| formula | system | functional | remark | result |
|---|---|---|---|---|
| interstitial N at the tetragonal MoSi₂(110)/Si-terminated 3C-SiC(111) coincidence interface | 0.71 nm² of interface per solute atom, surface cell ratio 4:9, relative rotation 0.1°, residual SiC strain -2% / -2.3% | r2SCAN | not checked against measurements; an idealized interface, with no sites tried inside the SiC; includes a transfer of charge that parted faces wouldn't have | free-surface segregation energy (interstitial, bulk MoSi₂ reference, solute on the SiC fracture face, negative = binding) -4.66 eV |
| interstitial N at the coincidence interface of tetragonal MoSi2(110) with two sheets of graphene | one solute atom per 0.71 nm², matched at 4:13 surface cells, rotated by 13.9°, graphene strained by 2.1% and 1.8% | r²SCAN+rVV10 | not checked against measurements; an idealized interface, with no sites tried inside the graphene | free-surface segregation energy from an interstitial site in bulk MoSi2 (negative if bound) (solute on the graphene fracture surface) 1.14 eV |
| interstitial N at the coincidence interface of tetragonal MoSi2(110) with Ti(0001) | one solute atom per 0.71 nm², with Ti strained 2.8% and 2.5% to fit a 4:9 surface-cell match at 0.1° rotation | r2SCAN | not checked against measurements; an idealized interface, with no sites tried inside the Ti; the conductor would break within itself first | free-surface segregation energy from an interstitial site in bulk MoSi2 (negative if bound) (solute on the Ti fracture surface) -6.35 eV |
| interstitial C at the coincidence interface of tetragonal MoSi2(110) with N-terminated wurtzite AlN(000-1) | one solute atom per 0.71 nm², matched at 4:9 surface cells, rotated by 0.1°, AlN strained by -2.8% and -3.1% | r2SCAN | not checked against measurements; an idealized interface, with no sites tried inside the AlN; the fracture surfaces are metastable; the conductor would break within itself first; includes a transfer of charge that parted faces wouldn't have | free-surface segregation energy (interstitial, bulk MoSi₂ reference, solute on the AlN fracture face, negative = binding) -6.10 eV |
| interstitial N at the coincidence interface of tetragonal MoSi2(110) with bcc Ta(110) | one solute atom per 1.06 nm², with Ta strained 1.4% and -3.1% to fit a 3:7 surface-cell match at 24.7° rotation | r2SCAN | not checked against measurements; an idealized interface, with no sites tried inside the Ta; the conductor would break within itself first | free-surface segregation energy from an interstitial site in bulk MoSi2 (negative if bound) (solute on the Ta fracture surface) -6.44 eV |